DFT results

We ran rev-vdW-DF2 on CO2 (Pa-3) (+1.5% uniaxial strain along [110]) (remark: doubtful) and found that its hole mass (harmonic mean over directions) is 4.521 m_e.
When rhombohedral Ni3ZnO7 (R-3) is calculated with DFT-PBEsol (remark: doubtful), the hole mass (harmonic mean over directions) is 5.407 m_e.
When Mg2C3 (Pnnm) (+2% biaxial strain in the (001) plane) is calculated with DFT-PBEsol (remark: doubtful), the hole mass (harmonic mean over directions) is 1.228 m_e.
We ran DFT-r2SCAN on trigonal GaAl4BP6 (P3m1) and found that its hole mass (harmonic mean over directions) is 0.352 m_e, its shear modulus (Hill average) is 55.46 GPa, its Young's modulus (Hill average) is 139.4 GPa, its elastic constant C11 is 169.3 GPa and its elastic constant C12 is 59.35 GPa.
We ran M11-L on monoclinic BaTeCl (C2/m) and found that its hole mass (harmonic mean over directions) is 1.522 m_e.
When orthorhombic MgPb3Se2Te2 (Cmmm) is calculated with BEEF-vdW, the hole mass (harmonic mean over directions) is 0.149 m_e and the median energy of the optical transitions is 2.592 eV.
When C5H8BrIN2OTe (P-1) is calculated with r2SCAN+D3(BJ) (remark: doubtful), the hole mass (harmonic mean over directions) is 3.373 m_e.
We ran r2SCAN+D3(BJ)-ATM on C10H4Br4N2 (Cc) (at 4 GPa) (remark: doubtful) and found that its hole mass (harmonic mean over directions) is 5.410 m_e.
When monoclinic Zn5SeTe4 (Cm) (under uniaxial strain of +3% in the [001] direction, other dimensions fixed) is calculated with DFT-r2SCAN, the hole mass (harmonic mean over directions) is 0.241 m_e, the energy relative to the unstrained cell is 7.110 meV/atom and the uniaxial stress, positive in tension is 2.830 GPa.
We ran mBJ on rhombohedral Ca4PdO6 (R-3c) (remark: doubtful) and found that its hole mass (harmonic mean over directions) is 2.395 m_e.
When triclinic ZnIn2S2TeSe (P1) is calculated with WC, the hole mass (harmonic mean over directions) is 0.266 m_e.
When cubic BaSrAgAs (F-43m) is calculated with HLE17, the hole mass (harmonic mean over directions) is 0.296 m_e and the median energy of the optical transitions is 1.415 eV.